Li3NbS4 (Pmn21) by r2SCAN => formation enthalpy -1.28 eV atom⁻¹
scheelite-type BaMoO4 (I41/a) by r2SCAN => formation enthalpy -2.77 eV atom⁻¹; vs expt.: formation enthalpy -2.674 eV/atom
OsLaGe (P4/nmm, #129) by r2SCAN => formation enthalpy -0.55 eV atom⁻¹
Mn8ScGe4 (P6/mmm, #191) by r2SCAN => formation enthalpy -0.14 eV atom⁻¹
Mn5AsTe8 (P3m1) by r2SCAN+rVV10 => formation enthalpy -0.38 eV atom⁻¹
silyl fluoride (SiH3F) (Cmc21, #36) by rev-vdW-DF2 => formation enthalpy -0.76 eV atom⁻¹
MgBF4I (C2/c, #15) by r2SCAN => formation enthalpy -2.79 eV atom⁻¹
Y2NI2F (Pccm, #49) by vdW-DF3-opt2 => formation enthalpy -2.28 eV atom⁻¹
Fe2GaMoO6 (R3) by r2SCAN+U => formation enthalpy -1.84 eV atom⁻¹
Hg3Na4Ge (R-3m, #166) by r2SCAN => formation enthalpy -0.21 eV atom⁻¹
lithium hexafluoromanganate(IV) (Li2MnF6) (P42/mnm, #136) by PBE => formation enthalpy -2.68 eV atom⁻¹
SrTlF3 (R-3m, #166) by r2SCAN => formation enthalpy -3.28 eV atom⁻¹
MgLi2SiS4 (Pmn21, #31) by PBE => formation enthalpy -1.18 eV atom⁻¹
RhAcTe (P213, #198) by r2SCAN+rVV10 => formation enthalpy -1.15 eV atom⁻¹
CrO3H3 (P1, #1) by r2SCAN+rVV10 => formation enthalpy -1.57 eV atom⁻¹; vs expt.: CrO3H3 (phase not stated): formation enthalpy -1064 kJ/mol, or -1.5754 eV/atom (298 K)
Cu3LaBa3O8 (I4mm, #107) by r2SCAN => formation enthalpy -2.09 eV atom⁻¹
RbGd2CuS4 (Cmcm) by r2SCAN+rVV10 => formation enthalpy -1.91 eV atom⁻¹
AlSeCl (Pnma, #62) by r2SCAN+rVV10 => formation enthalpy -1.38 eV atom⁻¹
antimony(III) oxyfluoride (SbOF) (Pca21, #29) by HSE06+D3 => formation enthalpy -1.72 eV atom⁻¹
Al4Ir2Mn (Immm, #71) by r2SCAN => formation enthalpy -0.59 eV atom⁻¹
YSbO4 (P2/c) by r2SCAN => formation enthalpy -2.60 eV atom⁻¹
CaIn2Ge2 (I4/mmm) by r2SCAN => formation enthalpy -0.19 eV atom⁻¹
α-chromium oxide hydroxide (R-3m, #166) by r2SCAN+U => formation enthalpy -1.91 eV atom⁻¹; vs expt.: Cr2O3(H2O) (phase not stated): formation enthalpy -358 kcal/mol, or -1.94 eV/atom (298 K)
LaRhC2 (P41) by r2SCAN => formation enthalpy -0.45 eV atom⁻¹